{"compound": "Zn and Si co-doped wurtzite AlN (12.5% and 12.5% of cation sites, respectively)", "system": "zero pressure, one Al36Zn6Si6N48 SQS", "method": "r2SCAN+rVV10", "volume per cation site [Å³]": 20.78, "c/a ratio": 1.611, "mean internal parameter u": 0.3801}
{"compound": "In-Ga-Zn oxide (amorphous, 5:1:6 metal atomic ratio)", "system": "O atom (bonded to 2 In and 2 Zn; 3.01 Å from the defect) at an O vacancy holding two H (charge 0; as two H on metals; the missing O was bonded to 1 In, 1 Ga and 1 Zn; nearest metals Zn at 1.9 Å, Ga at 1.9 Å, In at 2.3 Å, Zn at 3.4 Å and Zn at 3.5 Å)", "method": "HSE06 on r2SCAN geometries", "remark": "such values missed their lab check; a learned potential made the glass", "quadrupole coupling C_Q of ¹⁷O [MHz]": 3.25}
{"compound": "the gas-phase dissociation SnMeCl → SnMe + Cl", "method": "r2SCAN-D4//ωB97X-D3(BJ)", "remark": "not checked against measurements", "bond dissociation energy at 0 K [eV]": 4.02}
{"compound": "conversion of Al(CH3CH(CH2)CH3)2 and RuCl4 into Al(CH3CH(CH2)CH3)2Cl and RuCl3 (all adsorbed) on the aluminum-terminated (100) face of RuAl", "method": "rev-vdW-DF2", "remark": "the barrier may be too low, as DFT didn't follow the whole path", "Ru-Cl distance in the transition state (breaking bond) [Å]": 2.79, "Al-Cl distance in the transition state (forming bond) [Å]": 2.72, "magnitude of the transition state's imaginary frequency (rigid slab) [cm-1]": 109, "net Bader charge on the adsorbate in the transition state [e]": -2.72, "zero-point correction to the forward barrier [eV]": 0.01}
{"compound": "Si-terminated MoSi2(10-11) slab (hexagonal bulk structure) with SiI3CH3 adsorbed", "method": "optB88-vdW//rev-vdW-DF2", "remark": "the same calculation in rev-vdW-DF2 missed its lab check on binding energies", "harmonic free energy of adsorption at 10 Pa (200 °C) [eV]": 0.53, "harmonic free energy of adsorption at 10 Pa (300 °C) [eV]": 0.80, "harmonic free energy of adsorption at 10 Pa (400 °C) [eV]": 1.07}
{"compound": "HfO2 (polar orthorhombic, No. 29) doped with Y and Ta on 6.25% and 6.25% of the cation sites respectively", "system": "(001) growth plane, 0% biaxial strain, disorder represented by a single quasi-random Hf28Y2Ta2O64 supercell", "method": "r2SCAN+rVV10", "mean Born effective charge of Y [e]": 4.00, "mean Born effective charge of Hf [e]": 5.22, "mean Born effective charge of Ta [e]": 6.18, "mean Born effective charge of O [e]": -2.60}
{"compound": "adsorbate-free Au(111) surface", "system": "ordered monolayer of the alkyne C10H18 (R-C≡CH → RCC* + ½ H2, R = octyl)", "method": "optB88-vdW on rev-vdW-DF2 geometries", "remark": "not checked against measurements; without the herringbone reconstruction; a small difference, which magnifies errors", "reaction energy per added molecule (on going from 3.92 to 4.58 per nm², negative if favourable) [eV]": -0.8, "reaction energy per added molecule (on going from 4.58 to 5.49 per nm², negative if favourable) [eV]": -0.5}
{"compound": "α-cristobalite SiO2(101) with 4.9 single silanols per nm²", "system": "Si atom (in a molecule with no bond to the surface; bonded to N and 3 C) of intact adsorbed SiMe3(NMe2), coverage 0.61 per nm²", "method": "r2SCAN+rVV10", "bond length Si-N [Å]": 1.78, "shortest bond length Si-C [Å]": 1.86, "longest bond length Si-C [Å]": 1.87, "height above the adsorbate-free surface's top heavy atom [Å]": 2.3}
{"compound": "Zr(NMe2)4 adsorbed on bare α-Al2O3(0001)", "system": "coverage 0.73 per nm², intact", "method": "r2SCAN+rVV10", "deformation energy of the surface [eV]": 1.48, "deformation energy of the adsorbate [eV]": 3.72, "interaction energy of the deformed adsorbate and surface [eV]": -11.59, "nonlocal dispersion term of the adsorption energy [eV]": -1.07}
{"compound": "Mo(110) (clean surface)", "system": "reaction MoCl5 → MoCl4* + Cl* at a full inhibitor layer of butanal (bound by butanal → C4H7O* + ½ H2; 5.9 per nm²), less one molecule per cell,, supercell area 1.54 nm², p_gas = 10 Pa", "method": "transition-state theory on r2SCAN+rVV10", "remark": "not checked against measurements; each molecule is taken to wait as the bound ion; from a constrained structure, not a true saddle; other bonds change too; the adsorbed precursor is ionized, so this holds only at about one per cell; the inhibitors move aside, over an unknown barrier; the product can fall back, so it assumes a further step that takes 1 s; the top may be a constrained point on the way into the layer; with estimated vibrations", "log10 of the net rate per site in s⁻¹, ignoring competing reactions (250 °C)": 3.8, "log10 of the net rate per site in s⁻¹, ignoring competing reactions (400 °C)": 4.1, "log10 of the net rate per site in s⁻¹, ignoring competing reactions (550 °C)": 2.6}
{"compound": "gaseous Co(NMe2)2", "system": "name: bis(dimethylamido)cobalt", "method": "ωB97M-V//ωB97X-D3(BJ)", "remark": "not checked against measurements; not a one-electron transition, so may not be a spectrum's first strong band", "vertical electron affinity [eV]": 1.02, "anion vertical detachment energy [eV]": 1.18}
{"compound": "[Mn(NH3)4(H2O)2]²⁺(aq)", "system": "spin-5/2 octahedral complex", "method": "ωB97M-V/SMD//B3LYP-D4 with no outer waters", "HOMO energy [eV]": -8.680, "LUMO energy (may be a diffuse state) [eV]": 0.507, "continuum solvation energy [kJ/mol]": -800.7, "dipole moment (about the center of mass) [D]": 2.85}
{"compound": "a-InGaZnO4 cooled at a rate of 3 × 10¹² K/s", "system": "Ga atom (bonded to 4 O; 3.60 Å from the defect) at an O vacancy holding one H (charge -1; as H on metal; the missing O was bonded to 3 In; nearest metals In at 1.9 Å, In at 1.9 Å, In at 2.0 Å, Zn at 2.9 Å and Ga at 3.5 Å)", "method": "HSE06 on r2SCAN geometries", "remark": "such values missed their lab check; a learned potential made the glass; metals trap two of the electrons, and in HSE06 such forms are almost never as stable as charge +1; includes a lasting rearrangement of the glass", "quadrupole coupling C_Q of ⁷¹Ga [MHz]": 16.5}
{"compound": "Ga and Gd co-doped wurtzite AlN (16.7% and 16.7% of cation sites, respectively)", "system": "σ = 0, monodomain, single SQS configuration, Al32Ga8Gd8N48", "method": "DFT (r2SCAN)", "remark": "the same calculation in r2SCAN+rVV10 missed its lab check", "piezoelectric constant d33 [pm/V]": 7.1, "piezoelectric constant d31 [pm/V]": -3.1, "piezoelectric constant d15 [pm/V]": -4.3, "piezoelectric constant d33,f of a clamped film (along c) [pm/V]": 4.78}
{"compound": "reaction Ru(dmbd)(CO)3* → Ru(CH3C(CH)C(CH2)CH3)(CO)3* + H* on Ru(10-11)", "system": "dmbd: 2,3-dimethylbutadiene", "method": "rev-vdW-DF2", "remark": "this method puts whole depositions too far uphill", "reaction energy (each species adsorbed separately) [eV]": -0.53}
{"compound": "a-HfO2 (6.7 OH/nm²)", "system": "reaction O-[C3H9Si]* + HfCl4 → O-HfCl3* + [C3H9Si]Cl at a full inhibitor layer of (dimethylamino)trimethylsilane (bound by SiMe3(NMe2) + H* → SiC3H9* + C2H7N; 2.5 per nm²), in-plane cell area 1.19 nm²", "method": "rev-vdW-DF2//r2SCAN+rVV10", "remark": "not checked against measurements; one patch of a glass that a learned potential made", "transition-state energy (relative to the separated reactants) [eV]": 0.19, "activation barrier (from the adsorbed state) [eV]": 0.99, "reaction energy (from the separated reactants to the adsorbed products) [eV]": -1.05, "reaction energy (from the separated reactants to the separated products) [eV]": -0.82}
{"compound": "β-Si3N4", "space_group": "P63/m", "system": "interstitial H", "method": "hybrid DFT (HSE06)", "remark": "a lower state may be missing", "highest stable charge [e]": 1, "lowest stable charge [e]": -1}
{"compound": "Co_2 cluster on the clean GaN(10-10) surface", "system": "best structure from the search, no reaction with the substrate", "method": "r2SCAN+rVV10", "remark": "this method missed its lab check; the reference is hcp Co, though this method puts fcc lower", "energy per atom relative to the bulk metal [eV]": 1.65}
{"compound": "excess oxygen atom in a-TiSi", "system": "in one cell, at the highest saddle of the easiest endless path, with nearby atoms Si 1.71, Ti 1.95, Ti 2.25, Ti 2.26, Ti 2.47 Å away", "method": "DFT (r2SCAN)", "remark": "a learned potential made the glass; no mode is imaginary here, as the unstable one also moves the host", "vibrational frequency of O in the fixed host (lowest of three modes) [cm⁻¹]": 169, "vibrational frequency of O in the fixed host (middle of three modes) [cm⁻¹]": 236, "vibrational frequency of O in the fixed host (highest of three modes) [cm⁻¹]": 630}
{"compound": "magnesium and niobium co-doped GaN, hexagonal BN-like polymorph with planarity enforced, 8.33% and 4.17% of cation sites respectively", "system": "zero pressure, one Ga42Mg4Nb2N48 SQS", "method": "HSE06 on r2SCAN+rVV10 geometries", "remark": "not checked against measurements", "highest filled level relative to the wurtzite phase's (aligned at the anions) [eV]": 0.53, "lowest empty level relative to the wurtzite phase's (aligned at the anions) [eV]": -0.01}
{"compound": "an isolated pair of neutral Li and Ir atoms", "system": "lowest electronic state found, positive if the Ir end is positive", "method": "scalar-relativistic r2SCAN", "dipole moment (0.9 Å apart) [D]": 1.55, "dipole moment (1 Å apart) [D]": 1.18, "dipole moment (1.1 Å apart) [D]": 0.78, "dipole moment (1.2 Å apart) [D]": 0.35, "dipole moment (1.3 Å apart) [D]": -2.50, "dipole moment (1.4 Å apart) [D]": -2.57}
{"compound": "short-circuited Mo(110)/Pca2_1-Hf0.5Zr0.5O2(001)/Mo(110) heterostructure", "system": "8 cation planes thick, ordered alloy, bcc Mo strained to fit the film, abrupt single-domain model, polarization counted from cubic fluorite, with 1/2 O removed and 1/2 F added for each outermost cation at its top interface, polarized away from the top interface", "method": "HSE06 band edges on the r2SCAN+rVV10 line-up", "remark": "this method missed its lab check", "electron barrier (interface that the polarization points away from) [eV]": 1.98, "electron barrier (interface that the polarization points toward) [eV]": 1.85, "hole barrier (interface that the polarization points away from) [eV]": 3.79, "hole barrier (interface that the polarization points toward) [eV]": 3.92}
{"compound": "gas-phase reaction AlMe2Cl + H2O → AlMe2(OH) + HCl", "method": "PBE0-D3(BJ)//ωB97M-V", "remark": "not checked against measurements; the saddle lies below the separated products; the reactants first form a complex; the barrier from the reactants' complex may be much higher", "activation enthalpy at 298 K (one step, from separated reactants) [kJ/mol]": -3.5}
{"compound": "gas-phase dissociative ionization e⁻ + EtOH → CH3CHOH + H⁺ + 2 e⁻", "system": "parent molecule: ethanol", "method": "ωB97M-V//ωB97X-D3(BJ)", "thermochemical threshold energy at 0 K [eV]": 17.43}